First-principles data

h-GaTe, Rh_Te defect, on 1 of 16 sublattice sites / OFR2 (remark: doubtful: it includes the strain energy of another functional's geometry) / energy of substitution: 2.4 eV
AgBO2 in C2/m, Si substituting for B, 1 in 8 / PBEsol+D3(BJ) (remark: doubtful: it includes the strain energy of another functional's geometry) / energy of substitution: 1.6 eV